We ran r2SCAN+rVV10 on SiMe3Cl adsorbed on bare monoclinic ZrO2(001) (coverage 0.93 per nm², intact) (remark: the surface is metastable, as it has a lower form; at best metastable, as a reacted form is lower in r2SCAN+rVV10; a bond of the surface opens) and found that its shortest bond length between an Cl atom of the adsorbate and an Zr atom of the surface is 2.68 Å, its largest adsorption-induced change in Si-Cl bond length is 0.097 Å and its largest adsorption-induced change in Si-C bond length is -0.018 Å.